Q: What does LAK on r2SCAN geometries give for an O atom (bonded to 2 In, 1 Ga and 1 Zn; to 2 In and 1 Ga without the defect; 3.58 Å from the defect) at interstitial H (charge +1; as a hydroxyl; nearest metals In at 2.6 Å, In at 2.7 Å, Zn at 3.0 Å, Zn at 3.6 Å and Zn at 3.8 Å) in a-InGaZnO4 at a low density of 4.75 g/cm³ (remark: such values missed their lab check; a learned potential made the glass)?
A: The oxygen-17 quadrupolar coupling C_Q is -3.58 MHz.